Simulation summary

rhombohedral Ge₂O₃Cl₂ (R-3, no. 148); r2SCAN+D4; computed band gap 4.53 eV
GdCrF6 (Fm-3m); PBE; density 3.75 g/cm³; energy above competing phases -4 meV/atom; cohesive energy 5.20 eV/atom
rhombohedral CoSi(BO₃)₂ (R-3, no. 148); r2SCAN+U; density 4.12 g/cm³; energy above competing phases 72 meV/atom
orthorhombic CsVTeO₆ (Imma, no. 74); r2SCAN+U; density 5.36 g/cm³
orthorhombic Sc₃GaGe (Cmmm, no. 65); r2SCAN; density 4.54 g/cm³; energy above competing phases 75 meV/atom; cohesive energy 4.48 eV/atom; states at Fermi level 0.77 per eV per atom
rhombohedral Y₃Fe₂Co₇ (R-3m, no. 166); r2SCAN; net magnetic moment 1.18 μB/atom
triclinic TaCCl₄F₄ (P1, no. 1); r2SCAN+rVV10; net magnetic moment 0.00 μB/atom
tetragonal Cs₄Pd₂Sn₉ (I4mm, no. 107); PBE; volume 42.2 Å³/atom
triclinic NdTcB₂O₈ (P-1, no. 2); r2SCAN+rVV10 (remark: 4f levels left out); computed band gap 3.73 eV
monoclinic Be₃Cd₂Si₅P₁₀ (C2, no. 5); PBE; formation energy -0.28 eV/atom
trigonal Fr₂MnTeO₆ (P-3m1, no. 164); r2SCAN+U; formation energy -1.63 eV/atom
cubic NaSrCrH₆ (F-43m, no. 216); r2SCAN; density 2.66 g/cm³; energy above competing phases -22 meV/atom; cohesive energy 2.65 eV/atom
RhVO4 (I41md); DD-RSH-CAM with spin-orbit coupling; computed excess of the least direct gap over the band gap by DD-RSH-CAM 0.11 eV
orthorhombic BaMgPt (Pnma, no. 62); PBE; volume 27.0 Å³/atom
orthorhombic BaCo₂OS₂ (Pmmn, no. 59); r2SCAN; largest atomic moment 2.13 μB; magnetisation 0.00 T; lead of parallel spins over the best other order -116 meV per magnetic atom
RbCaSb (P4/nmm); PBE; formation energy -0.81 eV/atom